Relaxed structures from a DFT study of interstitial H near the interface of HfO2 on Si(001)

They can include metastable forms and reference structures, such as a clean host or a free molecule. Learned potentials proposed many of the starting structures, and made any amorphous part.

A periodic cell (H5Hf39O90Si104, charge -1), relaxed in r2SCAN:
238
Lattice="10.8885 0 0 0 10.8885 0 -0.3885 -0.5417 31.6355" pbc="T T T"
O 1.338 9.334 0.156
O 1.202 4.132 0.296
Si 7.594 8.397 0.349
Si 0.174 10.468 0.418
Si 5.327 10.703 0.397
Si 2.438 3.086 0.551
Si 7.463 3.149 0.712
Si 5.896 4.97 0.714
Si 10.862 5.17 0.671
Si 2.396 8.2 0.69
H 8.424 6.456 1.094
Si 1.264 1.298 1.682
Si 9.314 9.45 1.662
Si 6.524 1.317 1.821
Si 6.923 6.743 1.806
Si 9.305 3.998 1.93
Si 4.019 4.128 1.93
Si 3.958 9.445 1.885
Si 1.14 6.725 1.971
Si 10.725 2.56 3.137
Si 7.996 10.827 3.087
Si 2.558 -0.037 3.167
Si 5.313 8.004 3.179
Si 10.598 8.115 3.179
Si 5.211 2.628 3.281
Si 2.593 5.425 3.28
Si 8.012 5.359 3.357
Si 9.34 1.259 4.529
Si 1.19 3.981 4.519
Si 1.139 9.474 4.51
Si 6.637 9.452 4.491
Si 3.871 1.272 4.619
Si 6.6 3.99 4.638
Si 9.365 6.747 4.641
Si 3.909 6.789 4.636
Si 5.292 -0.093 5.901
Si 10.686 -0.079 5.913
Si 7.997 2.622 5.93
Si 2.519 2.657 5.944
Si 10.756 5.365 5.92
Si 2.497 8.126 5.928
Si 7.973 8.126 5.925
Si 5.242 5.38 5.969
Si 1.149 1.295 7.278
Si 6.63 1.269 7.298
Si 3.882 4.016 7.32
Si 9.361 4.016 7.261
Si 1.185 6.737 7.315
Si 6.624 6.761 7.285
Si 3.898 9.467 7.264
Si 9.338 9.458 7.306
Si 2.54 -0.055 8.611
Si 10.703 2.668 8.643
Si 8.005 5.394 8.609
Si 5.242 8.102 8.638
Si 7.981 -0.076 8.681
Si 5.267 2.646 8.655
Si 2.541 5.384 8.693
Si 10.693 8.09 8.665
Si 3.873 1.289 10.006
Si 9.352 1.317 10.01
Si 1.164 4.011 10.039
Si 6.648 4.049 9.971
Si 3.924 6.745 10.037
Si 9.337 6.722 10.028
Si 1.201 9.47 9.982
Si 6.587 9.451 10.025
Si -0.138 -0.037 11.336
Si 8.008 2.721 11.342
Si 5.215 -0.066 11.379
Si 2.534 2.647 11.396
Si 5.297 5.368 11.376
Si 10.708 5.381 11.408
Si 2.553 8.124 11.364
Si 7.931 8.055 11.367
Si 6.57 1.402 12.624
Si 9.343 9.468 12.585
Si 3.926 4.008 12.725
Si 1.229 6.747 12.724
Si 1.184 1.296 12.795
Si 9.352 4.032 12.796
Si 6.611 6.699 12.811
Si 3.871 9.459 12.791
Si 7.979 0.022 13.807
Si 10.68 8.128 13.961
Si 5.264 2.675 14.133
Si 2.637 5.394 14.094
Si 5.21 8.061 14.145
Si 2.535 -0.054 14.196
Si -0.134 2.703 14.169
Si 7.987 5.346 14.21
Si 6.675 9.574 15.154
Si 9.231 1.299 15.302
Si 9.459 6.747 15.415
Si 1.111 9.4 15.436
Si 1.302 4.074 15.516
Si 3.955 1.286 15.566
Si 6.585 4.004 15.612
Si 3.912 6.704 15.642
Si 8.108 8.328 16.439
Si 10.32 10.587 16.563
Si 5.549 -0.029 16.749
Si 0.329 5.848 16.72
Si 1.974 7.598 16.665
Si 7.677 2.277 16.789
Si 2.905 2.949 16.888
Si 5.134 5.19 17.11
O 9.173 9.472 17.206
O 6.634 1.09 17.333
O 6.973 7.636 17.334
O 4.022 4.003 17.577
O 10.576 0.421 18.023
H 8.379 2.823 17.977
O 4.997 9.881 17.964
H 2.154 8.024 18.071
O -0.025 5.407 18.233
O 2.33 2.313 18.279
O 5.719 5.751 18.536
Hf 5.963 8.003 19.032
Hf 9.212 10.239 19.313
O 7.702 8.99 19.4
Hf 0.981 1.405 19.465
O 1.665 10.303 19.542
O 3.901 7.901 19.578
Hf 3.671 10.012 19.708
O 10.56 2.846 19.782
O 8.568 6.156 19.846
O 8.075 0.914 19.884
O 4.324 1.075 19.921
O 5.968 3.024 20.037
Hf 10.105 4.867 19.98
Hf 3.933 3.183 20.209
O 10.102 8.754 20.308
O 2.475 4.574 20.48
Hf 6.823 4.965 20.451
O 5.483 9.741 20.624
O 8.496 3.785 20.668
O 6.508 7.134 20.742
O 10.475 0.386 20.784
Hf 6.238 0.912 20.778
O 2.079 1.985 21.064
O 4.809 5.074 21.056
Hf 3.333 6.635 21.141
Hf 8.37 7.863 21.174
Hf 9.202 2.017 21.391
O 0.346 5.299 21.545
Hf 0.854 9.598 21.481
O 1.519 7.665 21.573
O 2.947 10.084 21.635
O 7.632 9.913 21.874
O 7.302 1.953 22.193
O 4.036 2.902 22.24
Hf 1.663 3.834 22.288
O 4.42 7.688 22.33
O 9.14 6.373 22.415
O 6.899 4.958 22.499
O 5.231 0.487 22.641
O -0.227 2.851 22.554
Hf 3.187 0.884 22.75
Hf 5.697 9.139 22.759
O 3.031 5.46 22.933
O 10.196 8.764 22.858
Hf 0.164 6.791 23.003
Hf 5.011 4.558 23.229
O 7.417 7.986 23.238
O 1.077 -0.204 23.25
O 9.229 0.794 23.391
O 2.038 2.29 23.683
Hf 8.624 9.782 23.716
Hf 7.843 6.031 24.023
Hf 0.207 1.514 24.095
Hf 6.785 1.512 24.112
O 0.867 5.072 24.063
O 1.643 7.764 24.337
O 5.959 3.264 24.406
O 6.688 10.38 24.41
O 3.298 -0.215 24.497
O 5.738 6.022 24.511
O 9.941 6.688 24.838
O 4.969 8.628 24.75
Hf 2.622 6.031 24.961
O 3.671 4.282 25.095
O 8.557 4.448 25.219
Hf 1.651 9.605 25.277
O 0.263 2.899 25.54
O 5.147 1.351 25.614
O 8.863 9.65 25.703
O 0.722 0.435 25.792
O 8.007 1.548 25.763
Hf 10.532 4.844 25.778
O 7.664 7.08 25.834
Hf 4.764 10.298 25.915
Hf 5.69 7.292 26.098
Hf 4.409 3.031 26.406
O 3.676 6.879 26.481
O 1.428 5.712 26.558
Hf 9.419 7.806 26.58
O 0.349 8.747 26.719
O 3.036 9.53 26.791
Hf 7.822 3.32 26.869
O 5.967 4.222 26.893
O 6.223 9.226 27.042
Hf 8.017 -0.106 27.317
O 2.531 2.724 27.335
Hf 0.499 1.862 27.365
O 9.803 3.417 27.362
O 9.905 6.031 27.51
O 9.822 0.542 27.87
O 4.496 0.336 27.954
O 7.096 1.728 28.016
Hf 2.396 6.729 28.145
O 6.128 6.763 28.101
O 8.911 8.942 28.213
O 1.435 0.261 28.548
O 4.752 2.972 28.742
O 7.849 4.349 28.741
O 3.716 5.314 28.661
Hf -0.073 9.761 28.707
Hf 3.113 9.975 28.844
Hf 5.886 4.924 28.889
Hf 10.143 4.662 29.024
O 1.62 8.508 29.005
O 0.569 3.01 29.09
O 6.931 -0.418 29.173
Hf 2.544 3.652 29.156
O 1.246 5.409 29.177
O 4.304 8.397 29.171
Hf 6.311 8.509 29.19
Hf 5.643 1.192 29.288
O 7.437 7.363 30.445
O 10.231 10.259 30.534
O 4.361 -0.047 30.61
O 2.805 2.461 30.74
O 5.352 4.844 30.787
H 7.275 2.238 30.866
O 9.823 5.091 30.902
H 2.644 6.977 31.16
O 6.067 9.074 31.448

A periodic cell (H5Hf39O90Si104, charge -1), relaxed in r2SCAN:
238
Lattice="10.8885 0 0 0 10.8885 0 -0.3885 -0.5417 31.6355" pbc="T T T"
O 1.565 9.496 0.076
O 1.198 4.133 0.266
Si 7.58 8.34 0.329
Si 0.245 10.452 0.375
Si 5.335 10.693 0.434
Si 2.411 3.061 0.548
H 10.199 7.957 0.571
Si 7.436 3.155 0.738
Si 5.821 4.945 0.73
Si 10.876 5.178 0.656
Si 2.442 8.24 0.673
Si 9.51 9.127 1.418
Si 1.226 1.31 1.692
Si 6.553 1.3 1.851
Si 9.305 4.014 1.919
Si 3.972 4.093 1.938
Si 1.139 6.768 1.926
Si 6.677 6.778 1.894
Si 3.949 9.484 1.924
Si 8.1 10.792 3.005
Si 2.552 0.015 3.187
Si 10.717 2.595 3.159
Si 2.598 5.467 3.242
Si 10.669 8.14 3.232
Si 5.228 2.641 3.269
Si 8.059 5.47 3.284
Si 5.316 8.127 3.263
Si 9.311 1.279 4.513
Si 1.197 4.033 4.51
Si 1.161 9.531 4.545
Si 6.716 9.559 4.501
Si 3.885 1.314 4.63
Si 6.635 4.058 4.565
Si 3.918 6.808 4.627
Si 9.392 6.802 4.657
Si 5.307 -0.054 5.91
Si 10.684 -0.018 5.916
Si 2.528 2.706 5.939
Si 8.017 2.69 5.903
Si 5.277 5.415 5.947
Si 10.761 5.396 5.929
Si 2.529 8.175 5.931
Si 7.993 8.181 5.932
Si 1.158 1.343 7.277
Si 6.643 1.334 7.28
Si 3.905 4.058 7.308
Si 9.368 4.056 7.27
Si 1.204 6.777 7.305
Si 6.641 6.805 7.279
Si 3.92 9.509 7.278
Si 9.357 9.507 7.312
Si 2.548 -0.013 8.611
Si 10.712 2.709 8.647
Si 8.019 5.441 8.61
Si 5.26 8.139 8.642
Si 7.991 -0.021 8.67
Si 5.278 2.689 8.653
Si 2.56 5.424 8.683
Si 10.713 8.135 8.662
Si 3.884 1.329 10.004
Si 9.363 1.356 10.012
Si 1.179 4.052 10.034
Si 6.661 4.091 9.969
Si 3.937 6.783 10.036
Si 9.354 6.766 10.026
Si 1.214 9.511 9.985
Si 6.603 9.497 10.02
Si -0.131 -0.001 11.338
Si 8.017 2.757 11.341
Si 5.224 -0.03 11.377
Si 2.542 2.683 11.395
Si 5.306 5.402 11.376
Si 10.72 5.418 11.405
Si 7.945 8.098 11.364
Si 2.563 8.16 11.363
Si 6.579 1.436 12.624
Si 9.353 9.504 12.589
Si 3.936 4.041 12.726
Si 1.24 6.781 12.725
Si 1.192 1.331 12.795
Si 9.363 4.066 12.794
Si 6.622 6.735 12.808
Si 3.88 9.492 12.79
Si 7.984 0.054 13.809
Si 10.687 8.156 13.961
Si 5.269 2.702 14.134
Si 2.644 5.423 14.095
Si 5.216 8.09 14.144
Si 2.539 -0.025 14.196
Si -0.129 2.733 14.17
Si 7.994 5.376 14.207
Si 6.68 9.601 15.152
Si 9.237 1.327 15.305
Si 9.466 6.772 15.414
Si 1.116 9.426 15.437
Si 1.309 4.1 15.517
Si 3.96 1.31 15.568
Si 6.591 4.029 15.611
Si 3.918 6.731 15.643
Si 8.107 8.347 16.435
Si 10.319 -0.283 16.563
Si 0.333 5.871 16.723
Si 1.979 7.624 16.666
Si 5.551 -0.01 16.751
Si 7.679 2.299 16.792
Si 2.906 2.969 16.892
Si 5.138 5.209 17.108
O 9.171 9.49 17.204
O 6.635 1.111 17.333
O 6.97 7.652 17.326
O 4.025 4.023 17.577
O 10.573 0.433 18.026
H 8.377 2.843 17.983
O 4.999 9.895 17.962
H 2.158 8.053 18.071
O -0.023 5.422 18.234
O 2.336 2.332 18.285
O 5.725 5.763 18.536
Hf 5.966 8.005 19.033
Hf 9.211 10.241 19.314
O 7.706 8.987 19.401
Hf 0.981 1.408 19.462
O 1.664 10.306 19.538
O 3.902 7.901 19.576
Hf 3.67 10.011 19.704
O 10.558 2.848 19.78
O 8.564 6.154 19.844
O 8.069 0.911 19.887
O 4.317 1.076 19.921
O 5.963 3.023 20.036
Hf 10.102 4.867 19.976
Hf 3.925 3.183 20.2
O 10.103 8.754 20.306
O 2.469 4.572 20.478
Hf 6.821 4.965 20.451
O 5.484 9.744 20.621
O 8.493 3.783 20.665
O 6.508 7.136 20.747
O 10.474 0.388 20.783
Hf 6.23 0.919 20.777
O 2.072 1.983 21.064
O 4.804 5.073 21.051
Hf 3.329 6.633 21.139
Hf 8.371 7.862 21.177
Hf 9.198 2.016 21.39
O 0.34 5.293 21.544
Hf 0.851 9.593 21.477
O 1.514 7.659 21.57
O 2.944 10.079 21.631
O 7.635 9.897 21.876
O 7.301 1.948 22.198
O 4.028 2.898 22.231
Hf 1.658 3.827 22.285
O 4.415 7.684 22.329
O 9.134 6.362 22.414
O 6.893 4.944 22.499
O 5.228 0.485 22.639
O -0.233 2.844 22.555
Hf 3.184 0.878 22.746
Hf 5.697 9.132 22.755
O 3.024 5.453 22.931
O 10.19 8.753 22.858
Hf 0.159 6.781 23.002
O 1.074 -0.214 23.247
Hf 5.001 4.546 23.223
O 7.413 7.973 23.244
O 9.223 0.784 23.4
O 2.034 2.283 23.681
Hf 8.619 9.771 23.721
Hf 7.839 6.015 24.022
Hf 0.204 1.504 24.092
Hf 6.781 1.499 24.117
O 0.858 5.059 24.063
O 1.638 7.749 24.332
O 5.931 3.241 24.404
O 6.679 10.368 24.402
O 3.297 -0.22 24.496
O 5.733 6.005 24.507
O 4.962 8.618 24.748
O 9.932 6.669 24.837
Hf 2.609 6.015 24.961
O 3.662 4.272 25.093
O 8.545 4.429 25.228
Hf 1.646 9.593 25.269
O 0.257 2.886 25.54
O 5.15 1.332 25.639
O 8.836 9.63 25.711
O 0.72 0.424 25.787
O 7.992 1.528 25.775
Hf 10.522 4.828 25.781
O 7.655 7.06 25.834
Hf 4.75 10.282 25.921
Hf 5.679 7.274 26.086
Hf 4.404 3.021 26.401
O 3.668 6.863 26.478
O 1.421 5.693 26.563
Hf 9.409 7.786 26.577
O 0.331 8.739 26.688
O 3.024 9.519 26.79
Hf 7.82 3.293 26.885
O 5.965 4.192 26.903
O 6.204 9.199 27.051
Hf 8.008 -0.137 27.335
O 2.532 2.704 27.338
Hf 0.495 1.845 27.361
O 9.802 3.404 27.368
O 9.899 6.014 27.516
O 9.816 0.526 27.858
O 4.49 0.3 27.976
O 7.104 1.692 28.045
Hf 2.402 6.705 28.148
O 6.107 6.733 28.083
O 8.912 8.921 28.215
O 1.436 0.244 28.535
O 7.842 4.325 28.748
O 3.717 5.279 28.658
Hf -0.076 9.741 28.684
O 4.755 2.943 28.763
Hf 5.885 4.901 28.902
Hf 3.092 9.954 28.854
Hf 10.15 4.644 29.03
O 1.601 8.478 28.97
O 0.569 2.989 29.09
O 6.913 -0.47 29.198
Hf 2.545 3.622 29.163
O 1.248 5.388 29.193
O 4.259 8.342 29.158
Hf 6.256 8.467 29.18
Hf 5.64 1.159 29.305
O 7.341 7.27 30.429
O 10.262 10.259 30.506
O 4.377 -0.098 30.624
O 2.797 2.422 30.747
O 5.343 4.836 30.803
H 7.245 2.29 30.881
O 9.771 5.061 30.906
H 2.731 6.99 31.181
O 6.017 8.979 31.524

A periodic cell (H5Hf39O90Si104, charge -1), relaxed in r2SCAN:
238
Lattice="10.8885 0 0 0 10.8885 0 -0.3885 -0.5417 31.6355" pbc="T T T"
O 1.34 9.367 0.173
O 1.045 4.293 0.374
Si 7.698 8.328 0.409
Si 0.161 10.49 0.417
Si 5.386 10.681 0.419
Si 2.253 3.236 0.572
Si 7.445 3.196 0.748
Si 5.825 4.985 0.727
Si 10.607 5.452 0.715
Si 2.388 8.227 0.72
H 9.489 6.66 1.056
Si 1.216 1.358 1.674
Si 9.33 9.477 1.708
Si 6.532 1.341 1.832
Si 3.951 4.133 1.926
Si 6.701 6.796 1.913
Si 3.933 9.516 1.886
Si 9.287 4.033 1.969
Si 1.158 6.756 2.012
Si 8.018 0 3.107
Si 2.542 0.046 3.163
Si 10.709 2.604 3.158
Si 5.277 8.13 3.232
Si 10.644 8.175 3.216
Si 5.199 2.668 3.266
Si 2.612 5.471 3.299
Si 8.02 5.46 3.324
Si 1.192 4.03 4.524
Si 1.156 9.549 4.531
Si 6.667 9.528 4.522
Si 3.869 1.329 4.626
Si 9.347 1.314 4.56
Si 6.601 4.065 4.593
Si 9.378 6.814 4.644
Si 3.918 6.827 4.655
Si 5.29 -0.032 5.915
Si 10.697 -0.022 5.939
Si 7.992 2.696 5.918
Si 10.755 5.412 5.922
Si 2.516 8.193 5.933
Si 7.988 8.178 5.943
Si 2.519 2.709 5.953
Si 5.262 5.425 5.977
Si 1.163 1.346 7.297
Si 6.635 1.334 7.297
Si 3.891 4.063 7.325
Si 9.366 4.064 7.267
Si 1.198 6.785 7.307
Si 6.639 6.805 7.297
Si 3.913 9.516 7.282
Si 9.351 9.509 7.321
Si 2.552 -0.009 8.625
Si 8.018 5.439 8.621
Si 5.257 8.145 8.648
Si 7.988 -0.021 8.68
Si 5.272 2.694 8.664
Si 10.709 2.716 8.651
Si 2.549 5.431 8.693
Si 10.709 8.136 8.669
Si 3.885 1.331 10.017
Si 9.363 1.359 10.016
Si 1.175 4.055 10.043
Si 6.66 4.09 9.977
Si 3.935 6.785 10.041
Si 9.356 6.763 10.034
Si 1.215 9.51 9.99
Si 6.601 9.496 10.027
Si -0.129 0 11.34
Si 8.018 2.757 11.347
Si 5.227 -0.029 11.385
Si 2.542 2.686 11.401
Si 5.307 5.404 11.38
Si 10.721 5.418 11.415
Si 7.945 8.095 11.368
Si 2.564 8.159 11.369
Si 6.585 1.433 12.629
Si 9.358 9.501 12.59
Si 3.94 4.04 12.73
Si 1.245 6.777 12.73
Si 1.195 1.329 12.798
Si 9.365 4.064 12.799
Si 6.625 6.733 12.813
Si 3.884 9.49 12.794
Si 7.992 0.052 13.812
Si 10.692 8.153 13.963
Si 5.275 2.7 14.135
Si 2.651 5.421 14.101
Si 5.221 8.088 14.148
Si 2.545 -0.026 14.196
Si -0.125 2.731 14.174
Si 7.999 5.373 14.211
Si 6.69 9.596 15.152
Si 9.244 1.323 15.309
Si 9.476 6.766 15.416
Si 1.126 9.42 15.434
Si 1.318 4.094 15.519
Si 3.97 1.304 15.565
Si 6.6 4.023 15.612
Si 3.927 6.727 15.648
Si 8.118 8.341 16.433
Si 10.333 10.601 16.558
Si 5.56 -0.017 16.749
Si 0.345 5.865 16.724
Si 1.987 7.62 16.668
Si 7.686 2.293 16.796
Si 2.918 2.96 16.89
Si 5.148 5.202 17.108
O 9.185 9.484 17.198
O 6.64 1.107 17.334
O 6.981 7.644 17.322
O 4.035 4.016 17.571
O 10.596 0.422 18.021
H 8.384 2.838 17.987
O 5.01 9.883 17.955
H 2.164 8.052 18.072
O -0.004 5.41 18.234
O 2.354 2.312 18.279
O 5.741 5.751 18.535
Hf 5.985 7.99 19.036
Hf 9.24 10.221 19.307
O 7.731 8.969 19.396
Hf 1.007 1.39 19.462
O 1.685 10.286 19.531
O 3.92 7.878 19.572
Hf 3.689 9.989 19.697
O 10.583 2.83 19.779
O 8.582 6.135 19.833
O 8.097 0.89 19.874
O 4.346 1.051 19.919
O 5.991 3.003 20.024
Hf 10.121 4.849 19.975
Hf 3.958 3.157 20.212
O 10.129 8.731 20.296
Hf 6.843 4.944 20.444
O 2.498 4.546 20.48
O 5.505 9.713 20.61
O 8.516 3.764 20.666
O 6.53 7.118 20.745
O 10.498 0.366 20.777
Hf 6.26 0.881 20.767
O 2.104 1.959 21.063
O 4.831 5.048 21.052
Hf 3.355 6.606 21.137
Hf 8.396 7.843 21.169
Hf 9.223 1.994 21.385
O 0.367 5.271 21.537
Hf 0.875 9.569 21.471
O 1.54 7.636 21.569
O 2.969 10.054 21.623
O 7.649 9.885 21.871
O 7.322 1.923 22.18
O 4.072 2.864 22.239
Hf 1.681 3.804 22.284
O 4.435 7.661 22.328
O 9.158 6.343 22.399
O 6.918 4.938 22.49
O 5.256 0.449 22.634
O -0.206 2.819 22.551
Hf 3.21 0.846 22.747
O 10.21 8.733 22.846
Hf 5.719 9.104 22.756
O 3.056 5.424 22.928
Hf 0.18 6.758 22.995
O 1.103 -0.241 23.238
Hf 5.039 4.52 23.229
O 7.44 7.957 23.236
O 9.25 0.76 23.381
O 2.062 2.252 23.674
Hf 8.644 9.75 23.715
O 0.885 5.033 24.046
Hf 7.859 6.004 24.014
Hf 0.232 1.47 24.083
Hf 6.795 1.475 24.094
O 1.66 7.72 24.335
O 6.022 3.243 24.399
O 6.7 10.339 24.412
O 3.321 -0.269 24.489
O 5.751 5.988 24.514
O 9.953 6.647 24.821
O 4.994 8.584 24.756
Hf 2.643 5.984 24.95
O 3.687 4.226 25.081
O 8.565 4.408 25.192
Hf 1.681 9.557 25.279
O 0.296 2.852 25.53
O 5.138 1.325 25.579
O 8.012 1.488 25.747
O 8.89 9.603 25.698
O 0.737 0.378 25.777
Hf 10.534 4.787 25.755
O 7.677 7.038 25.834
Hf 4.8 10.263 25.908
Hf 5.706 7.253 26.11
Hf 4.386 2.977 26.412
O 1.437 5.651 26.534
O 3.686 6.83 26.478
Hf 9.441 7.756 26.573
O 0.38 8.686 26.727
Hf 7.8 3.275 26.83
O 3.074 9.482 26.791
O 5.932 4.172 26.895
O 6.256 9.195 27.046
Hf 8.032 -0.158 27.311
O 2.538 2.667 27.337
O 9.782 3.335 27.321
Hf 0.503 1.805 27.353
O 9.914 5.968 27.47
O 4.52 0.31 27.945
O 9.844 0.474 27.86
O 7.105 1.674 27.994
Hf 2.369 6.667 28.119
O 6.151 6.728 28.119
O 8.928 8.879 28.213
O 1.457 0.205 28.548
O 7.829 4.293 28.692
O 3.709 5.282 28.66
Hf -0.049 9.71 28.714
O 4.748 2.93 28.798
Hf 3.151 9.923 28.833
Hf 5.88 4.88 28.888
Hf 10.132 4.585 28.986
O 1.661 8.455 29.005
O 0.563 2.949 29.062
O 6.968 -0.462 29.195
Hf 2.525 3.622 29.157
O 1.233 5.356 29.155
O 4.387 8.411 29.224
Hf 6.384 8.462 29.223
Hf 5.67 1.152 29.286
O 7.516 7.336 30.495
O 10.221 10.24 30.523
O 4.436 -0.058 30.632
O 2.694 2.541 30.803
O 5.38 4.878 30.799
O 9.739 5.026 30.794
H 7.259 2.31 30.896
H 2.652 7.006 31.197
O 6.104 8.985 31.554

A periodic cell (H5Hf39O90Si104, net moment 1 μB), relaxed in r2SCAN:
238
Lattice="10.8885 0 0 0 10.8885 0 -0.3885 -0.5417 31.6355" pbc="T T T"
H 8.857 8.391 0.02
Si 7.425 7.985 0.057
O 1.388 9.306 0.188
O 1.258 4.134 0.271
Si 0.222 10.434 0.442
Si 5.447 10.582 0.377
Si 2.458 3.034 0.515
Si 7.512 3.108 0.736
Si 5.824 4.839 0.73
Si 0.042 5.164 0.666
Si 2.448 8.168 0.698
Si 1.305 1.276 1.677
Si 6.613 1.234 1.807
Si 9.373 3.965 1.916
Si 6.721 6.69 1.888
Si 4.011 9.431 1.873
Si 4.011 4 1.968
Si 1.216 6.695 2
Si 9.557 9.533 1.965
Si 8.061 -0.055 3.173
Si 2.634 -0.034 3.167
Si 10.791 2.552 3.153
Si 5.351 8.058 3.229
Si 5.291 2.553 3.279
Si 2.653 5.377 3.297
Si 8.127 5.413 3.282
Si 10.771 8.089 3.317
Si 3.942 1.249 4.646
Si 9.417 1.277 4.573
Si 1.244 3.963 4.551
Si 6.693 4.003 4.561
Si 3.983 6.748 4.639
Si 6.72 9.45 4.552
Si 1.281 9.486 4.579
Si 9.439 6.741 4.681
Si 10.767 -0.08 5.939
Si 8.069 2.661 5.932
Si 5.35 10.786 5.945
Si 2.587 2.641 5.963
Si 10.813 5.343 5.956
Si 5.338 5.355 5.956
Si 2.619 8.12 5.965
Si 8.047 8.114 5.968
Si 1.218 1.292 7.309
Si 6.697 1.291 7.299
Si 3.957 4.009 7.322
Si 9.421 4.014 7.304
Si 1.261 6.733 7.321
Si 6.688 6.744 7.307
Si 3.984 9.456 7.321
Si 9.41 9.463 7.328
Si 2.602 -0.063 8.64
Si 8.065 5.392 8.64
Si 8.044 -0.064 8.688
Si 5.327 2.644 8.671
Si 10.765 2.661 8.671
Si 2.61 5.378 8.699
Si 5.32 8.087 8.675
Si 10.765 8.09 8.677
Si 3.93 1.29 10.024
Si 9.407 1.318 10.033
Si 6.7 4.048 9.992
Si 9.4 6.728 10.042
Si 1.256 9.469 10.006
Si 6.654 9.458 10.042
Si 1.226 4.014 10.054
Si 3.978 6.741 10.058
Si 5.266 -0.068 11.395
Si -0.09 -0.039 11.355
Si 2.586 2.646 11.412
Si 8.056 2.719 11.361
Si -0.127 5.382 11.422
Si 5.345 5.364 11.395
Si 2.602 8.121 11.382
Si 7.992 8.06 11.382
Si 6.611 1.405 12.641
Si 9.39 9.473 12.606
Si 3.97 4.01 12.743
Si 1.271 6.752 12.743
Si 1.229 1.298 12.809
Si 9.396 4.036 12.809
Si 6.657 6.704 12.821
Si 3.914 9.461 12.806
Si 8.014 0.022 13.822
Si -0.168 8.133 13.98
Si 2.672 5.394 14.106
Si 2.571 -0.053 14.213
Si -0.097 2.702 14.179
Si 5.301 2.676 14.151
Si 8.024 5.348 14.222
Si 5.249 8.062 14.156
Si 6.7 9.582 15.166
Si 9.261 1.304 15.31
Si 9.484 6.758 15.424
Si 1.327 4.082 15.523
Si 1.14 9.409 15.459
Si 3.981 1.296 15.581
Si 6.615 4.011 15.627
Si 3.939 6.709 15.648
Si 8.126 8.333 16.453
Si 10.334 10.59 16.58
Si 0.349 5.857 16.724
Si 2 7.601 16.674
Si 5.568 -0.019 16.761
Si 7.707 2.281 16.799
Si 2.917 2.957 16.9
Si 5.151 5.197 17.116
O 9.187 9.476 17.218
O 6.663 1.093 17.336
O 6.982 7.639 17.336
O 4.037 4.01 17.587
O 10.563 0.442 18.035
H 8.412 2.821 17.986
O 5 9.895 17.97
H 2.178 8.017 18.082
O -0.022 5.42 18.232
O 2.331 2.338 18.293
O 5.721 5.767 18.541
Hf 5.955 8.021 19.026
Hf 9.187 10.27 19.325
O 7.685 9.013 19.398
Hf 0.962 1.427 19.469
O 1.649 10.326 19.549
O 3.891 7.926 19.573
Hf 3.655 10.035 19.716
O 10.545 2.869 19.787
O 8.556 6.182 19.847
O 8.046 0.944 19.897
O 4.298 1.1 19.921
O 5.944 3.045 20.039
Hf 10.087 4.891 19.972
Hf 3.904 3.208 20.188
O 10.084 8.785 20.31
O 2.447 4.594 20.469
Hf 6.805 4.989 20.451
O 5.469 9.779 20.627
O 8.475 3.806 20.652
O 6.493 7.159 20.743
O 10.452 0.416 20.794
Hf 6.209 0.962 20.79
O 4.784 5.096 21.047
O 2.05 2.009 21.071
Hf 3.309 6.659 21.133
Hf 8.354 7.891 21.178
Hf 9.174 2.047 21.395
O 0.32 5.327 21.542
Hf 0.828 9.623 21.486
O 1.494 7.691 21.571
O 2.922 10.115 21.648
O 7.632 9.935 21.87
O 7.277 1.989 22.213
O 4.012 2.92 22.226
Hf 1.629 3.859 22.277
O 4.4 7.713 22.307
O 9.114 6.388 22.419
O 6.878 4.949 22.498
O 5.2 0.517 22.65
O -0.263 2.881 22.561
Hf 3.163 0.927 22.745
Hf 5.677 9.171 22.725
O 2.998 5.48 22.923
O 10.164 8.78 22.859
Hf 0.139 6.817 23
Hf 4.974 4.562 23.211
O 7.388 8.005 23.231
O 1.026 -0.186 23.27
O 9.184 0.831 23.429
O 2.003 2.329 23.681
Hf 8.594 9.805 23.724
Hf 7.829 6.037 24.011
Hf 6.797 1.546 24.147
Hf 0.175 1.551 24.104
O 0.832 5.095 24.067
O 1.601 7.796 24.334
O 5.897 3.279 24.434
O 6.676 10.42 24.399
O 3.229 -0.119 24.526
O 5.713 6.045 24.454
O 4.893 8.716 24.682
O 9.921 6.706 24.847
Hf 2.576 6.052 24.952
O 3.656 4.336 25.099
O 8.527 4.477 25.266
Hf 1.586 9.646 25.258
O 0.222 2.931 25.554
O 5.178 1.377 25.687
O 8.818 9.683 25.725
O 0.675 0.476 25.813
O 7.987 1.591 25.821
Hf 10.513 4.878 25.794
O 7.633 7.137 25.782
Hf 4.695 10.351 25.898
Hf 5.639 7.34 25.967
Hf 4.435 3.096 26.406
O 3.643 6.939 26.437
O 1.413 5.737 26.575
Hf 9.376 7.825 26.57
O 0.29 8.799 26.713
O 2.966 9.573 26.787
Hf 7.817 3.36 26.947
O 5.985 4.262 26.962
O 6.136 9.247 27.003
Hf 7.987 -0.077 27.337
O 2.515 2.757 27.325
Hf 0.481 1.905 27.377
O 9.814 3.467 27.415
O 9.892 6.069 27.54
O 9.786 0.564 27.907
O 6.06 6.799 27.903
O 4.451 0.324 27.979
O 7.106 1.747 28.098
Hf 2.432 6.771 28.142
O 8.867 8.932 28.235
O 1.382 0.284 28.578
O 4.715 2.955 28.703
O 3.752 5.347 28.652
Hf -0.135 9.761 28.704
O 7.85 4.394 28.803
Hf 3.019 10.009 28.809
Hf 10.212 4.711 29.05
Hf 5.928 5.064 28.968
O 1.553 8.525 29.001
Hf 6.117 8.484 29.023
O 6.854 -0.466 29.145
O 0.604 3.045 29.115
Hf 2.606 3.659 29.15
O 4.156 8.326 29.066
O 1.287 5.443 29.202
Hf 5.606 1.201 29.287
O 6.708 6.808 30.223
O 4.442 -0.158 30.63
O 10.202 10.183 30.581
O 2.83 2.388 30.717
O 5.193 4.589 30.802
H 7.331 2.244 30.892
O 9.831 5.157 30.952
H 2.693 6.953 31.164
O 6.134 8.868 31.431
